| crystal | space group | system | functional | remark | result | measured |
|---|---|---|---|---|---|---|
| orthorhombic W2S3Se | #31 | two-dimensional structure, 2 layers | PBE+D3(BJ) | - | calculated band gap E_g 1.21 eV | - |
| epsilon-GaTe | - | P-on-Te substitution (P(Te)) (site 1 of 2), 1 in 16 | r²SCAN+D3(BJ) | doubtful: the moment doesn't fit the electron count, so bands are partly filled on this k-mesh | net spin magnetic moment per cell 0.557 μ_B; maximum spin magnetic moment on a single atom 0.047 μ_B | - |
| TaNb2CN2 | Immm | - | PET-OMAD-S (machine-learned potential) | - | G_VRH 151.7 GPa; Hill-averaged Young's modulus 387.9 GPa | - |
| tetragonal MnFePdNi | #99 | - | SevenNet-0 (machine-learned potential) | - | wavenumber of the lowest-lying optical phonon at the Brillouin zone centre (negative if imaginary) 89.00 1/cm | - |
| trigonal WMo2 | #164 | (10-10) surface plane, 7.6 Å film | PBE | doubtful: it includes the strain energy of another functional's geometry | surface energy σ 3.09 J/m2 | - |
| Au3CuIn2 | - | thin (110)-oriented layer, about 8 Å thick, with Sn for the outermost In | PBEsol | - | work function Φ 4.57 eV | - |
| wurtzite CdO | P63mc | (10-10) surface, 15.5 Å film | PBE+D2 | - | electron affinity 5.32 eV | - |
| stishovite (SiO2) | P42/mnm | (100) surface, 18.9 Å film | LAK | - | ionization potential (IP) 9.07 eV | SiO2 (amorphous): ionisation energy = 9.4 eV |
| monoclinic BiSbSeTe2 | #11 | two-dimensional structure, 2 layers | r²SCAN+rVV10 | - | ionization potential (IP) 5.13 eV | - |
| IrO2 | - | thin (001)-oriented layer, about 10 Å thick, with Si for the outermost Ir | PBE | - | work function Φ 6.69 eV | - |
| Hf3ZrS4Se4 | P3m1 | - | r²SCAN+rVV10 | doubtful: it includes the strain energy of another functional's geometry | formation energy per atom -1.71 eV per atom | - |
| orthorhombic SnGeSiN4 | #74 | Al-on-Ge substitution (Al(Ge)), 1 in 4 | r²SCAN | doubtful: the moment doesn't fit the electron count, so bands are partly filled on this k-mesh | net spin magnetic moment per cell 0.841 μ_B; maximum spin magnetic moment on a single atom 0.079 μ_B | - |